Calculated properties

| formula | space group | system | method | remark | result |
|---|---|---|---|---|---|
| SnGeO4 | P2_1/c | (001) slab, 10.2 Å thick film | r2SCAN meta-GGA | - | ionization potential 7.63 eV |
| GaAlAs2 | Pmn2_1 | (100) slab, 8.0 Å thick film | DFT (PBEsol) | - | ionization potential 5.19 eV |
| MgHfN2 | I-42d | (110) slab, 6.9 Å thick film | HSE06@PBE | - | ionization potential 4.59 eV |
| rocksalt RbBr | - | (110) slab, 14.5 Å thick film | DFT (PBEsol) | - | electron affinity 1.70 eV |
| CoPtAuCu | Pmm2 | (110) slab, 8.9 Å thick film | DFT (PBEsol) | doubtful | spin polarisation near the Fermi level -70.85 % |
| CuAu-type NaBi | - | Zr-on-Na substitution, site fraction 1/16 | DFT (PBE) | - | lattice constant a 3.506 Å; lattice constant c 4.758 Å; mean distance from the doped site to its 12 nearest neighbours 3.366 Å; change in volume per atom 0.618 % |
| IF3 | Cmc2_1 | - | rev-vdW-DF2 | - | volume 17.3 Å³/atom |
| GaAl5Sb6 | P3m1 | neutral missing Sb atom (site 4 of 6), 48-atom cell, μi = μi(pure element) | DFT-LDA | doubtful | formation energy 2.89 eV |
| Hf | - | (10-10) film, slab thickness of about 11 Å | DFT (PBEsol) | - | density of states within about 0.2 eV of the Fermi level 1.258 states/eV per atom |
| Ir2ZnSi2 | P-3m1 | Ge-on-Si substitution, x_Ge = 8.33% | DFT (PBE) | - | density of states within about 0.4 eV of the Fermi level 0.309 states/eV per atom |
| KRbSn2O3 | R-3m | - | HSEsol | - | calculated band gap 1.88 eV |
| GeSi5N8 | Pm | neutral missing N atom (site 5 of 8), 28-site supercell | DFT (PBEsol) | - | mean outward shift of the defect site's first shell of neighbours -0.052 Å; largest shift of a host atom 0.079 Å |